Task: estimate the HSE06 hybrid DFT result for BaPdIn (space group No. 189).
Answer: computed band gap 0.0 eV

Q: What does HSE06 hybrid DFT give for the (100) surface of MnPt7Ge2 (space group I4/mmm) (5.9 Å film)?
A: The computed band gap is 0.0 eV.

Q: What does r2SCAN meta-GGA give for a (001) surface slab of Y2Sb (roughly 8 Å in thickness, outermost Y sites occupied by Lu)?
A: The computed band gap is 0.0 eV.

Q: What does GW (G0W0@r2SCAN) give for Al3GaSe4TeS (space group No. 6)?
A: The computed band gap is 3.3 eV.

Task: estimate the PBEsol+DMFT result for Ru2Pt2NiAl5 (space group P4/mmm).
Answer: computed band gap 0.0 eV

Q: What does DFT (PBEsol) give for IrCuAl (space group No. 107)?
A: The computed band gap is 0.0 eV.

Q: What does optB88-vdW give for HgZn2Cd2STe4 (space group No. 5)?
A: The computed band gap is 0.5 eV.

Task: estimate the HSE06 hybrid DFT result for the (100) face of CaZrIr2Al (space group No. 119) (d_slab = 4.2 Å).
Answer: computed band gap 0.0 eV

Q: What does HSE06 hybrid DFT give for the (110) face of Ir2ZnAl (space group No. 225) (d_slab = 10.6 Å)?
A: The computed band gap is 0.0 eV.

Q: What does HSE06 hybrid DFT give for the (110) face of Mg4ZnIn5 (space group No. 123) (d_slab = 8.9 Å)?
A: The computed band gap is 0.0 eV.

Q: What does PBEsol+DMFT give for the (010) surface of SrNiF4 (space group Cmc21) (7.2 Å film) (remark: not the ground state)?
A: The computed band gap is 7.5 eV.

Task: estimate the HSE06 hybrid DFT result for the (311) face of RhCo3 (space group No. 221) (d_slab = 5.4 Å).
Answer: computed band gap 0.0 eV